dehydrated amorphous SiO₂ with strained, exposed Si sites and 1.4 free OH/nm², C atom (bonded to 3 H and Si; one of 3 alike) of intact adsorbed SiMe3(NEt2), coverage = 0.69/nm2 / r2SCAN on r2SCAN+rVV10 geometries (remark: one small patch, and a learned potential made the glass; the surface is metastable, as it has a lower form) / C Bader charge (ground state) -0.77 e / Bader charge on C in the core-hole state, including the charge of the hole -1.43 e / Bader electrons gained by the adsorbate upon core-hole creation (overestimates the charge transfer) 0.08 / range (max − min) of C 1s shifts over like atoms in the initial-state approximation 0.30 eV
adsorbate-free Ru(0001), C atom (bonded to N and 2 C) of intact adsorbed aniline, coverage = 0.99/nm2 / r2SCAN on r2SCAN+rVV10 geometries / C Bader charge (ground state) 0.21 e / Bader charge on C in the core-hole state, including the charge of the hole -0.82 e / Bader electrons gained by the adsorbate upon core-hole creation (overestimates the charge transfer) 0.90